{"formula": "P42/nmc ZrO₂ containing 6.25 cation% La, 6.25 cation% Sc and compensating vacancies on 3.12% of O sites", "case": "fully relaxed, single Zr₂₈La₂Sc₂O₆₂ SQS", "xc": "LDA", "remark": "the same calculation in r2SCAN+rVV10 missed its lab check; the tetragonal cell is distorted, and is tetragonal only on average; the cell is held, and may deform if free; functionals disagree widely", "mean static permittivity (at fixed strain)": 47.6, "lowest principal static permittivity (at fixed strain)": 29.0, "middle principal static permittivity (at fixed strain)": 52.8, "highest principal static permittivity (at fixed strain)": 61.0}
{"formula": "rock-salt MgO with 2 Zr and 4 Li on Mg sites in a 16-formula-unit supercell", "case": "lowest-energy arrangement among those sampled, no residual stress, space group C2/m, pseudocubic axes a ≤ b ≤ c, single domain, 0 K, constant-strain conditions", "xc": "LDA", "remark": "the same calculation in r2SCAN+rVV10 missed its lab check; r2SCAN+rVV10 misses the rise in permittivity seen in real (Be,Mg)O films", "mean static permittivity": 13.3, "static permittivity along a": 13.5, "static permittivity along b": 13.2, "static permittivity along c": 13.2}
{"formula": "m-phase HfO₂ (P21/c) containing magnesium at 3.12% and molybdenum at 3.12% of all cations", "case": "fully relaxed, single Hf₃₀MgMoO₆₄ SQS", "xc": "HSE", "mean static permittivity (at fixed strain)": 17.8, "lowest principal static permittivity (at fixed strain)": 14.6, "middle principal static permittivity (at fixed strain)": 18.4, "highest principal static permittivity (at fixed strain)": 20.3}
{"formula": "polar orthorhombic (Pca21) ZrO2 with Mg on 6.25% of the cation sites and Nb on 12.5% of the cation sites", "case": "stress-free, one quasi-random Zr26Nb4Mg2O64 cell", "xc": "r2SCAN+rVV10", "mean static permittivity (at fixed strain)": 27.1, "static permittivity along the long axis a (at fixed strain)": 22.7, "static permittivity along b (at fixed strain)": 29.0, "static permittivity along the polar axis c (at fixed strain)": 29.6}
{"formula": "polar orthorhombic (Pca21) Hf0.5Zr0.5O2 with Y on 12.5% of the cation sites and Mo on 6.25% of the cation sites", "case": "stress-free, one quasi-random Hf13Zr13Y4Mo2O64 cell", "xc": "LDA", "mean static permittivity (at fixed strain)": 24.6, "static permittivity along the long axis a (at fixed strain)": 20.7, "static permittivity along b (at fixed strain)": 27.2, "static permittivity along the polar axis c (at fixed strain)": 25.9}
{"formula": "rutile TiO2 with 1 Dy for Ti and 1 Ta for Ti in 16 formula units", "case": "lowest arrangement found, stress-free, space group Cm, the ideal rutile cell's axes a ≤ b, single domain at 0 K and fixed strain", "xc": "GGA-PBEsol", "remark": "the same calculation in r2SCAN+rVV10 missed its lab check; the rutile cell can't hold a distortion that may lower it; functionals disagree on how polar it is; undoped rutile TiO2 comes out much too soft", "mean static permittivity": 259, "static permittivity along a": 282, "static permittivity along b": 282, "static permittivity along c": 214}
{"formula": "P42/nmc tetragonal Hf₀.₅Zr₀.₅O₂, Tm on 6.25% of cation sites, compensating O vacancies on 1.56% of O sites", "case": "fully relaxed, single Hf₁₅Zr₁₅Tm₂O₆₃ SQS", "xc": "GGA-PBEsol", "remark": "the same calculation in r2SCAN+rVV10 missed its lab check", "mean static permittivity (at fixed strain)": 49.2, "lowest principal static permittivity (at fixed strain)": 21.8, "middle principal static permittivity (at fixed strain)": 57.3, "highest principal static permittivity (at fixed strain)": 68.4}
{"formula": "monoclinic (P21/c) HfO2 with N on 3.12% of the anion sites and compensating vacancies on 1.56% of the O sites", "case": "clamped to the polar phase's (001) plane at 0% biaxial strain, in its own lowest orientation, Hf32O61N2 cell", "xc": "r2SCAN+rVV10", "remark": "not checked against measurements", "mean static permittivity (at fixed strain)": 17.2, "static permittivity normal to the film (at fixed strain, with its long axis along the film's normal and its twofold axis in the film's plane)": 14.9, "mean optical permittivity": 4.67, "lowest principal static permittivity (at fixed strain)": 14.5, "middle principal static permittivity (at fixed strain)": 18.5, "highest principal static permittivity (at fixed strain)": 18.6}